DFT results

We ran r2SCAN+rVV10 on an In atom (bonded to 3 Cl, and to 3 O of the surface) of intact adsorbed InCl3 on amorphous Al2O3 with 7.2 OH per nm² (coverage 0.90 per nm²) (remark: one small patch, and a learned potential made the glass; the surface is metastable, as it has a lower form; a bond of the surface opens) and found that its length of the shortest indium–chlorine bond is 2.36 Å, its max. In-Cl bond distance is 2.66 Å, its smallest r(In–O) to a substrate atom is 2.19 Å, its maximum In–O bond distance to the substrate is 2.39 Å and its Δz above the uppermost heavy atom of the adsorbate-free surface is 0.2 Å.